Relaxed structures from a DFT study of P on Ga's site at the As core of the 30° Shockley partial in GaAs (F-43m)

They can include metastable forms and reference structures, such as a clean host or a free molecule. Learned potentials proposed many of the starting structures, and made any amorphous part.

The defect in the dipole's cell (As288Ga287P, charge -1, net moment 1 μB), relaxed in r2SCAN:
576
Lattice="21.4436 -19.6645 0.9696 20.3312 19.6645 -0.8532 0 0 16.0337" pbc="T T T"
As 12.493 9.392 -0.371
Ga 28.725 10.24 -0.28
As 17.18 6.111 -0.19
As 24.15 6.123 -0.152
Ga 19.503 6.931 -0.155
Ga 26.457 6.942 -0.203
As 19.488 9.387 -0.165
As 26.429 9.394 -0.204
Ga 14.827 10.205 -0.238
Ga 21.807 10.208 -0.157
As 14.858 12.668 -0.208
Ga 24.213 3.671 -0.099
As 21.818 12.664 -0.119
Ga 17.191 13.483 -0.132
Ga 24.132 13.49 -0.144
As 24.173 15.944 -0.069
Ga 22.018 0.397 0.046
As 17.26 15.94 -0.045
Ga 19.594 16.774 -0.017
Ga 15.051 0.323 0.087
As 17.551 -3.684 0.22
Ga 26.86 -2.858 0.236
As 31.646 -3.586 0.394
Ga 12.984 -2.864 0.376
Ga 10.721 -6.237 0.483
Ga 31.625 -6.068 0.491
As 10.739 -3.832 0.502
As 8.398 -6.993 0.61
Ga 6.146 -2.872 0.739
Ga 34.004 -2.808 0.862
As 6.274 -0.412 0.879
Ga 4.004 0.422 0.951
As 41.233 -0.426 1.099
Ga 38.943 0.41 1.162
As 4.231 2.876 1.204
As 34.166 -0.366 1.282
Ga 6.586 3.673 1.275
As 6.642 6.135 1.361
Ga 34.49 3.747 1.508
As 34.527 6.189 1.54
Ga 8.995 6.898 1.521
Ga 11.329 10.245 1.606
As 11.416 2.744 1.659
As 32.19 2.995 1.677
As 13.682 6.114 1.71
Ga 29.908 7 1.675
As 29.891 9.438 1.699
Ga 13.71 3.651 1.775
As 27.621 6.136 1.792
Ga 16.008 6.934 1.798
As 16 9.393 1.78
As 22.96 9.386 1.844
Ga 18.325 10.209 1.836
Ga 25.27 10.203 1.809
As 25.266 12.651 1.844
As 18.419 2.846 1.903
As 25.38 2.856 1.909
Ga 20.732 3.664 1.916
Ga 27.677 3.68 1.85
As 20.672 6.117 1.858
Ga 22.986 6.933 1.852
As 18.346 12.666 1.874
Ga 20.668 13.488 1.894
As 9.552 -0.61 2.004
As 23.217 -0.421 2.047
As 30.043 -0.408 1.955
Ga 25.517 0.403 2.008
As 20.724 15.944 1.979
Ga 23.045 16.779 1.959
As 16.257 -0.431 2.115
Ga 11.771 0.302 2.063
Ga 18.551 0.396 2.067
As 18.735 -16.79 2.211
Ga 21.048 -15.961 2.177
As 21.041 -3.686 2.194
Ga 16.401 -2.877 2.238
Ga 23.352 -2.871 2.192
As 21.109 -13.504 2.254
Ga 16.499 -12.669 2.316
Ga 23.43 -12.686 2.26
As 16.502 -10.221 2.341
As 23.451 -10.228 2.29
Ga 18.811 -9.406 2.296
Ga 25.776 -9.415 2.329
As 18.789 -6.954 2.28
As 25.768 -6.957 2.305
Ga 21.099 -6.139 2.261
As 14.126 -3.735 2.346
As 28.052 -3.678 2.283
Ga 30.374 -2.821 2.319
Ga 14.16 -6.172 2.375
Ga 28.094 -6.135 2.373
Ga 32.171 0.654 2.377
As 30.455 -10.279 2.464
Ga 11.874 -9.43 2.469
As 11.859 -6.991 2.495
As 32.796 -6.94 2.529
Ga 9.551 -2.969 2.475
Ga 7.237 -6.196 2.632
As 7.256 -3.763 2.697
Ga 35.138 -6.154 2.754
As 35.195 -3.695 2.842
Ga 37.553 -2.893 2.938
Ga 7.539 0.392 2.889
As 2.868 -0.421 2.956
Ga 0.578 0.415 3.025
As 37.795 -0.438 3.147
Ga 35.512 0.365 3.246
As 7.782 2.833 3.278
As 35.618 2.855 3.462
Ga 10.161 3.569 3.568
As 10.165 6.061 3.569
Ga 33.379 6.992 3.564
As 12.495 9.402 3.64
Ga 31.084 3.847 3.691
As 31.049 6.262 3.683
Ga 12.488 6.924 3.684
Ga 28.737 10.222 3.727
As 14.917 2.836 3.826
As 28.84 2.861 3.842
As 17.185 6.118 3.819
Ga 26.462 6.947 3.802
As 19.489 9.389 3.843
As 26.432 9.396 3.802
Ga 14.827 10.216 3.771
As 14.851 12.68 3.803
As 21.911 2.85 3.93
Ga 17.237 3.661 3.886
Ga 24.214 3.669 3.907
As 24.156 6.122 3.854
Ga 19.506 6.933 3.855
Ga 21.807 10.207 3.852
As 21.818 12.664 3.889
Ga 17.184 13.487 3.881
Ga 24.132 13.486 3.864
As 24.179 15.943 3.941
Ga 22.055 0.399 4.041
Ga 28.912 0.381 3.979
As 17.242 15.943 3.975
Ga 19.572 16.775 3.996
As 19.763 -0.422 4.061
As 26.625 -0.421 4.057
Ga 15.066 0.387 4.102
As 22.19 -16.786 4.174
Ga 17.58 -15.964 4.234
Ga 24.519 -15.958 4.182
As 17.584 -3.698 4.232
As 24.529 -3.691 4.221
Ga 19.88 -2.873 4.193
As 12.762 -0.456 4.198
As 17.64 -13.505 4.304
As 24.589 -13.501 4.265
Ga 19.951 -12.684 4.266
Ga 26.922 -12.687 4.323
As 19.965 -10.227 4.297
As 26.952 -10.224 4.345
Ga 22.282 -9.411 4.291
As 22.265 -6.956 4.274
Ga 17.633 -6.147 4.291
Ga 24.585 -6.144 4.294
Ga 12.949 -2.9 4.328
Ga 26.847 -2.865 4.251
As 13.048 -10.239 4.441
Ga 15.353 -9.421 4.364
Ga 29.29 -9.417 4.442
As 15.334 -6.979 4.359
As 29.302 -6.939 4.399
As 31.662 -3.584 4.397
Ga 10.686 -6.161 4.506
Ga 31.631 -6.068 4.494
As 10.654 -3.704 4.525
As 8.391 -7 4.616
Ga 6.167 -2.906 4.738
Ga 34.045 -2.846 4.853
As 6.353 -0.44 4.876
Ga 32.257 0.65 4.862
Ga 4.059 0.417 4.96
As 41.169 -0.424 5.123
Ga 38.879 0.411 5.2
As 4.243 2.876 5.206
As 34.382 -0.432 5.276
Ga 6.594 3.685 5.264
As 6.642 6.146 5.364
Ga 34.512 3.752 5.487
As 34.535 6.193 5.548
Ga 8.986 6.929 5.53
As 32.228 2.975 5.64
Ga 11.329 10.257 5.614
As 11.376 2.778 5.676
As 13.674 6.107 5.72
Ga 29.903 7.004 5.715
As 29.892 9.438 5.722
Ga 13.713 3.639 5.791
Ga 27.668 3.683 5.829
As 27.616 6.137 5.801
Ga 16.004 6.931 5.805
As 15.998 9.391 5.786
Ga 18.325 10.205 5.844
Ga 25.271 10.197 5.818
As 30.243 -0.351 5.948
As 18.435 2.853 5.908
As 25.372 2.854 5.918
Ga 20.744 3.669 5.923
As 20.68 6.121 5.865
Ga 22.992 6.934 5.858
As 22.961 9.385 5.852
As 25.261 12.646 5.856
As 18.345 12.661 5.88
Ga 20.666 13.484 5.901
Ga 18.605 0.403 6.046
Ga 25.478 0.401 6.048
As 20.718 15.94 5.98
Ga 23.034 16.779 5.96
As 16.324 -0.427 6.073
As 23.188 -0.424 6.078
As 18.718 -16.789 6.223
Ga 21.034 -15.958 6.188
As 21.041 -3.688 6.214
Ga 16.417 -2.879 6.224
Ga 23.35 -2.873 6.208
Ga 11.614 0.368 6.22
As 21.104 -13.502 6.262
Ga 16.506 -12.667 6.327
Ga 23.424 -12.678 6.267
As 23.451 -10.221 6.297
Ga 18.813 -9.406 6.31
Ga 25.778 -9.405 6.337
As 18.789 -6.954 6.3
As 25.776 -6.946 6.312
Ga 21.1 -6.141 6.276
As 14.132 -3.724 6.311
As 28.076 -3.658 6.285
Ga 30.403 -2.784 6.316
As 16.505 -10.219 6.363
Ga 14.169 -6.171 6.363
Ga 28.106 -6.12 6.374
As 30.451 -10.257 6.476
Ga 11.882 -9.453 6.454
As 11.876 -7.019 6.456
As 32.793 -6.931 6.541
Ga 7.234 -6.213 6.642
Ga 9.534 -3.022 6.621
As 7.231 -3.776 6.727
Ga 35.134 -6.148 6.774
As 35.181 -3.689 6.879
As 2.854 -0.418 6.933
Ga 37.534 -2.879 6.96
Ga 0.573 0.419 7.004
Ga 7.343 0.424 6.965
As 9.515 -0.626 7.231
As 37.715 -0.419 7.202
Ga 35.418 0.443 7.335
As 7.752 2.851 7.286
As 35.602 2.901 7.484
Ga 10.143 3.605 7.589
As 10.15 6.088 7.577
Ga 33.375 6.99 7.575
As 12.495 9.409 7.646
Ga 31.086 3.729 7.679
As 31.071 6.181 7.683
Ga 12.484 6.935 7.689
Ga 28.727 10.226 7.738
As 14.946 2.851 7.833
As 28.812 2.885 7.841
As 17.195 6.131 7.825
Ga 26.457 6.938 7.815
As 26.429 9.388 7.812
Ga 14.831 10.215 7.778
As 14.859 12.676 7.81
Ga 28.999 0.44 7.914
As 21.911 2.85 7.942
Ga 17.257 3.68 7.889
Ga 24.216 3.67 7.918
As 24.151 6.122 7.866
Ga 19.516 6.941 7.862
As 19.491 9.394 7.852
Ga 21.808 10.208 7.861
As 21.811 12.662 7.899
Ga 17.192 13.487 7.886
Ga 24.123 13.48 7.873
As 24.145 15.933 7.948
As 26.698 -0.41 8.034
As 17.256 15.942 7.974
Ga 19.588 16.776 8.005
As 12.977 -0.463 8.091
As 19.722 -0.417 8.094
Ga 15.216 0.412 8.066
Ga 22.023 0.398 8.069
As 22.188 -16.784 8.175
Ga 24.517 -15.953 8.181
As 17.562 -3.684 8.247
As 24.542 -3.684 8.229
Ga 19.866 -2.868 8.205
Ga 17.582 -15.961 8.251
As 17.641 -13.504 8.317
As 24.585 -13.497 8.267
Ga 19.953 -12.684 8.278
Ga 26.917 -12.686 8.327
As 19.972 -10.228 8.308
Ga 22.287 -9.41 8.302
As 22.274 -6.955 8.284
Ga 17.621 -6.138 8.304
Ga 24.594 -6.139 8.303
Ga 12.991 -2.918 8.316
Ga 26.862 -2.859 8.253
As 26.95 -10.222 8.352
Ga 15.339 -9.406 8.377
Ga 29.281 -9.398 8.448
As 15.313 -6.951 8.379
As 29.295 -6.927 8.409
As 31.647 -3.583 8.41
As 13.034 -10.228 8.458
Ga 10.736 -6.303 8.497
Ga 31.627 -6.065 8.506
As 10.761 -3.894 8.5
As 8.398 -7.007 8.622
Ga 6.11 -2.897 8.747
Ga 34.005 -2.807 8.878
As 6.151 -0.425 8.905
Ga 3.912 0.44 8.99
As 41.221 -0.425 9.128
Ga 38.935 0.409 9.185
As 4.215 2.887 9.216
As 34.169 -0.365 9.299
Ga 6.574 3.691 9.277
As 6.631 6.152 9.373
Ga 34.491 3.746 9.528
Ga 8.968 6.961 9.529
As 34.529 6.188 9.561
Ga 11.33 10.257 9.624
As 11.414 2.826 9.653
As 32.191 2.995 9.695
As 13.689 6.138 9.721
Ga 29.91 7.001 9.695
As 29.894 9.44 9.721
As 9.597 -0.604 9.759
Ga 13.727 3.682 9.78
As 27.622 6.137 9.811
Ga 16.018 6.947 9.812
As 16.004 9.403 9.797
Ga 25.276 10.208 9.826
As 18.431 2.856 9.919
As 25.38 2.856 9.928
Ga 20.743 3.67 9.933
Ga 27.678 3.68 9.869
As 20.679 6.123 9.877
Ga 22.992 6.938 9.87
As 22.965 9.391 9.862
Ga 18.33 10.214 9.854
As 18.347 12.67 9.893
As 25.273 12.658 9.858
Ga 20.669 13.489 9.915
As 30.044 -0.407 9.972
Ga 11.788 0.407 10.001
Ga 25.517 0.403 10.028
As 20.722 15.944 10
Ga 23.041 16.778 9.985
As 16.251 -0.41 10.15
As 23.216 -0.42 10.071
Ga 18.559 0.406 10.095
As 18.731 -16.791 10.231
Ga 21.043 -15.959 10.197
As 21.044 -3.686 10.217
Ga 23.355 -2.871 10.213
As 21.108 -13.503 10.273
Ga 16.501 -12.67 10.336
Ga 23.428 -12.684 10.28
As 23.452 -10.227 10.309
Ga 18.814 -9.406 10.315
Ga 25.776 -9.412 10.348
As 18.792 -6.954 10.302
As 25.769 -6.955 10.324
Ga 21.103 -6.139 10.28
As 28.054 -3.677 10.301
Ga 16.406 -2.863 10.251
Ga 30.375 -2.82 10.337
As 16.505 -10.22 10.364
Ga 14.152 -6.131 10.394
Ga 28.095 -6.134 10.391
As 14.104 -3.663 10.364
Ga 9.568 -2.99 10.423
Ga 32.173 0.654 10.395
As 30.444 -10.235 10.479
Ga 11.882 -9.438 10.491
As 11.867 -6.998 10.521
As 32.797 -6.931 10.548
Ga 7.247 -6.191 10.641
As 7.264 -3.748 10.696
Ga 35.14 -6.15 10.773
Ga 7.525 0.418 10.784
As 35.195 -3.692 10.862
Ga 37.553 -2.891 10.959
As 2.844 -0.422 11.002
Ga 0.56 0.418 11.06
As 37.793 -0.438 11.172
Ga 35.511 0.365 11.267
As 7.788 2.844 11.259
As 35.619 2.854 11.482
Ga 10.135 3.673 11.54
As 10.149 6.134 11.557
Ga 33.38 6.995 11.585
Ga 31.084 3.849 11.71
As 31.051 6.264 11.702
Ga 12.49 6.934 11.698
As 12.498 9.409 11.659
Ga 28.739 10.237 11.746
As 14.934 2.874 11.832
As 17.19 6.129 11.836
Ga 26.465 6.953 11.821
As 26.436 9.405 11.82
Ga 14.83 10.219 11.79
As 14.853 12.682 11.822
As 21.913 2.853 11.95
As 28.841 2.863 11.86
Ga 17.261 3.679 11.904
Ga 24.216 3.672 11.926
As 24.159 6.127 11.873
Ga 19.512 6.942 11.874
As 19.494 9.396 11.861
Ga 21.813 10.215 11.871
As 21.829 12.671 11.906
Ga 17.186 13.488 11.901
Ga 24.146 13.497 11.883
Ga 28.914 0.382 11.997
As 17.244 15.943 11.995
As 24.206 15.953 11.954
Ga 19.575 16.774 12.019
As 19.751 -0.418 12.091
As 26.628 -0.421 12.075
Ga 22.048 0.402 12.063
As 22.188 -16.784 12.193
Ga 24.519 -15.955 12.204
As 17.573 -3.689 12.249
As 24.531 -3.691 12.24
Ga 19.873 -2.87 12.21
As 12.704 -0.363 12.162
Ga 15.079 0.453 12.152
Ga 17.581 -15.965 12.253
As 17.642 -13.506 12.322
As 24.587 -13.499 12.285
Ga 19.952 -12.685 12.286
Ga 26.92 -12.687 12.346
As 19.968 -10.228 12.316
Ga 22.284 -9.412 12.31
As 22.268 -6.957 12.293
Ga 17.629 -6.14 12.307
Ga 24.587 -6.144 12.314
Ga 26.849 -2.866 12.27
As 26.952 -10.223 12.366
Ga 15.348 -9.404 12.377
As 15.324 -6.955 12.375
As 29.3 -6.933 12.422
As 31.662 -3.583 12.416
Ga 12.907 -2.864 12.376
As 13.049 -10.234 12.468
Ga 29.286 -9.407 12.47
Ga 10.682 -6.141 12.513
Ga 31.632 -6.067 12.515
As 10.63 -3.669 12.513
As 8.391 -6.98 12.634
Ga 6.198 -2.881 12.753
Ga 34.044 -2.846 12.872
As 6.449 -0.424 12.854
Ga 32.257 0.65 12.879
Ga 4.122 0.412 12.962
P 10.715 0.557 13.059
As 41.167 -0.425 13.156
Ga 38.878 0.412 13.226
As 4.257 2.872 13.219
As 34.38 -0.433 13.296
Ga 6.609 3.668 13.281
As 6.65 6.133 13.378
Ga 34.512 3.753 13.505
As 11.306 2.781 13.579
As 34.536 6.193 13.566
Ga 8.989 6.924 13.56
Ga 11.329 10.253 13.636
As 32.229 2.975 13.658
As 13.645 6.064 13.736
Ga 29.903 7.012 13.732
As 29.891 9.448 13.74
Ga 13.728 3.579 13.823
Ga 27.669 3.686 13.846
As 27.617 6.142 13.819
Ga 15.986 6.906 13.824
As 15.989 9.374 13.803
Ga 25.283 10.221 13.837
As 18.431 2.854 13.93
As 25.373 2.856 13.936
Ga 20.742 3.67 13.943
As 20.682 6.125 13.884
Ga 22.995 6.942 13.876
As 22.972 9.397 13.87
Ga 18.32 10.197 13.862
As 18.347 12.656 13.897
As 25.289 12.677 13.873
Ga 20.67 13.484 13.918
As 30.243 -0.351 13.966
As 20.734 15.941 13.996
Ga 23.057 16.78 13.976
As 16.272 -0.419 14.126
As 23.188 -0.423 14.093
Ga 18.568 0.402 14.071
Ga 25.479 0.402 14.064
As 18.721 -16.788 14.242
Ga 21.038 -15.959 14.209
As 21.037 -3.687 14.228
Ga 16.386 -2.874 14.234
Ga 23.347 -2.873 14.224
As 21.105 -13.502 14.282
Ga 16.505 -12.665 14.34
Ga 23.426 -12.68 14.29
As 23.453 -10.223 14.317
Ga 18.812 -9.403 14.325
As 18.787 -6.952 14.314
As 25.777 -6.948 14.332
Ga 21.098 -6.14 14.291
As 28.077 -3.659 14.305
Ga 30.403 -2.784 14.335
As 16.504 -10.216 14.372
Ga 25.78 -9.408 14.359
Ga 14.154 -6.139 14.377
Ga 28.106 -6.121 14.399
As 14.095 -3.69 14.357
As 30.452 -10.262 14.5
Ga 11.876 -9.425 14.471
As 11.861 -6.985 14.476
As 32.793 -6.934 14.56
Ga 9.606 -2.852 14.619
Ga 7.265 -6.15 14.666
As 7.3 -3.699 14.746
Ga 35.134 -6.15 14.793
As 35.18 -3.69 14.897
As 2.902 -0.419 14.939
Ga 37.533 -2.88 14.978
Ga 0.609 0.417 15.018
Ga 7.555 0.368 14.957
As 9.887 -0.426 15.093
As 37.711 -0.42 15.223
As 7.746 2.825 15.31
Ga 35.416 0.443 15.354
As 35.602 2.901 15.501
Ga 10.126 3.507 15.631
As 10.168 6.02 15.58
Ga 33.372 6.997 15.589
Ga 31.085 3.73 15.694
As 31.07 6.182 15.698
Ga 12.481 6.913 15.713
Ga 28.999 0.441 15.93
As 14.921 2.792 15.868
As 28.813 2.886 15.857
Ga 17.228 3.653 15.909
As 26.698 -0.41 16.049
As 21.909 2.85 15.96
As 12.788 -0.491 16.061
As 19.717 -0.419 16.103
As 22.202 -16.786 16.192
Ga 24.534 -15.961 16.202
As 24.541 -3.684 16.244
Ga 19.855 -2.87 16.217
Ga 17.582 -15.96 16.267
As 17.641 -13.502 16.331
As 24.593 -13.503 16.286
Ga 19.952 -12.683 16.295
Ga 26.928 -12.699 16.347
As 19.97 -10.227 16.323
Ga 22.286 -9.409 16.318
As 22.272 -6.954 16.299
Ga 17.614 -6.136 16.315
Ga 24.592 -6.139 16.319
As 26.954 -10.233 16.372
Ga 15.337 -9.407 16.384
As 15.309 -6.957 16.379
As 29.296 -6.937 16.431
As 13.029 -10.219 16.47
Ga 29.287 -9.413 16.476
